First-principles data

We ran BLYP on the (010) surface of CaP4 (P21/c) (10.3 Å film) (remark: doubtful: it includes the strain energy of another functional's geometry) and found that its surface energy is 0.62 J/m2.

We ran MS-PBEl on the (1 1 0) facet of TaNbCrRu intermetallic (P4mm, tetragonal) (6.6 Å thin film) (remark: doubtful: it includes the strain energy of another functional's geometry) and found that its surface energy is 2.86 J/m2.

We ran DFT-PBEsol on the (001) surface of PbSeO4 (P21/c) (3.5 Å film) and found that its surface energy is 0.25 J/m2.

We ran HISS on the (1 0 0) facet of BaZnO2 (barium zincate) (Pna21, orthorhombic) (6.3 Å thin film) (remark: doubtful: it includes the strain energy of another functional's geometry) and found that its surface energy is 0.48 J/m2.

When the (0 1 0) facet of Ca2GaGeAs (P21/m, monoclinic) (4.1 Å thin film) is calculated with DFT (r2SCAN), the surface energy is 0.68 J/m2.

When the (11-20) facet of In4AlN2As3 (R3m, rhombohedral) (7.8 Å thin film) is calculated with r2SCAN+rVV10, the surface energy is 0.57 J/m2.

We ran r2SCAN+SOC on the (11-20) facet of Ti2NbMoC4 (titanium niobium molybdenum carbide) (R-3m, rhombohedral) (6.1 Å thin film) (remark: doubtful: it includes the strain energy of another functional's geometry) and found that its surface energy is 3.28 J/m2.

When the (0 0 1) facet of LaAu intermetallic (Pnma, orthorhombic) (8.9 Å thin film) is calculated with hybrid DFT (HSE06) (remark: doubtful: it includes the strain energy of another functional's geometry), the surface energy is 0.99 J/m2.

When the (10-10) facet of α-uranium trioxide (P-3m1, trigonal) (13.0 Å thin film) is calculated with DFT (r2SCAN), the surface energy is 0.72 J/m2.

When the (100) surface of MnFe5Ni6 (C2/m) (6.1 Å film) is calculated with MEAM (force field), the surface energy is 1.94 J/m2.

When the (1 1 0) facet of Sc3MnNi2 intermetallic (P4/mmm, tetragonal) (6.6 Å thin film) is calculated with MACE-MPA-0 (machine-learned potential), the surface energy is 1.22 J/m2.

When the (1 0 0) facet of BaAu2P4 (barium gold phosphide) (Fddd, orthorhombic) (8.2 Å thin film) is calculated with rev-vdW-DF2 (remark: doubtful: it includes the strain energy of another functional's geometry), the surface energy is 1.08 J/m2.

We ran DFT (r2SCAN) on the (1 0 0) facet of Y2Rh2Zn intermetallic (Immm, orthorhombic) (10.2 Å thin film) and found that its surface energy is 1.46 J/m2.

We ran r2SCAN+rVV10 on the (10-10) facet of Ni6Zn2Ge (nickel zinc germanide) (P-62m, hexagonal) (17.6 Å thin film) and found that its surface energy is 2.25 J/m2.

We ran BLYP on the (10-11) facet of Y4Pd2Ag intermetallic (R-3m, rhombohedral) (8.4 Å thin film) (remark: doubtful: it includes the strain energy of another functional's geometry) and found that its surface energy is 0.86 J/m2.

We ran HISS on the (1 1 0) facet of Sr3Mg2Al4 intermetallic (C2/m, monoclinic) (8.8 Å thin film) (remark: doubtful: it includes the strain energy of another functional's geometry) and found that its surface energy is 0.52 J/m2.